Calculated properties

HSE06 predicts that the Mg–N complex ($\mathrm{Mg_{Hf}}$–$\mathrm{N_{O}}$) in monoclinic hafnium oxide (remark: the host may rearrange around Mg_Hf–N_O(+5); Mg_Hf–N_O(+5) may not be converged; the host may rearrange around Mg_Hf(+1)) has a binding energy (positive if they attract) (Mg_Hf(+1) + N_O(+4) → Mg_Hf–N_O(+5)) of 1.94 eV.